Calculated properties

r²SCAN predicts that the (001) surface of L10 PtZn [P4/mmm] has a surface formation energy of 1.76 J/m2. HSE predicts that ordered ZnSe0.75S0.25 [P-43m] has a formation energy from the elements of -0.89 eV atom⁻¹. r²SCAN gives Mg2O8Te3 [C2/c] a mass density of 4.89 g cm⁻³, an E_compound − E_competing phases of -27 meV per atom and a cohesive energy per atom of 4.28 eV atom⁻¹. r²SCAN gives the (0 0 1) surface plane of HgMg12O36Zn23 [Cm] a surface formation energy of 1.11 J/m2. r²SCAN predicts that the (0 0 1) surface plane of gamma-CuTi [P4/nmm] has an E_vac − E_F of 4.50 eV. r2SCAN+rVV10 gives NiScZn [Cmcm] a volume of 15.1 A^3/atom. r²SCAN predicts that the (21-31) surface of HfZr3O [R-3] has a surface formation energy of 1.99 J/m2. r²SCAN gives Na3Ni2O6Sb [C2/m] a volume of 10.8 A^3/atom. HSE predicts that KNaLaNbO5 [P4/nmm] has a formation energy from the elements of -2.78 eV atom⁻¹. r2SCAN+rVV10 predicts that the (1 0 -2) surface plane of wurtzite-kesterite Ag2S4SiZn has a surface formation energy of 0.59 J/m2. r2SCAN+rVV10 predicts that olivine-type GeLiO4Sc has a formation energy from the elements of -2.74 eV atom⁻¹. r²SCAN gives tangeite (CaCuHO5V) a bulk modulus B_0 of 87 GPa.